Calculated properties

compound	symmetry	theory	result
K3Rb3H4Cl2	No. 5	HISS	computed energy gap 5.05 eV
HfMnRhFe	No. 216	r2SCAN+SOC	electronic DOS in a window of about ±0.2 eV centered on the Fermi energy 1.014 states/eV per atom; maximum atom-resolved spin moment 3.683 μ_B; maximum absolute site-resolved orbital moment m_orb 0.052 μ_B
Mg3S2Se	No. 186	HSE06	computed energy gap 3.93 eV
gamma-Cu3Sn	-	LDA	electronic DOS in a window of about ±0.2 eV centered on the Fermi energy 0.214 states/eV per atom; ⟨vF⟩ 12.31 10⁵ m/s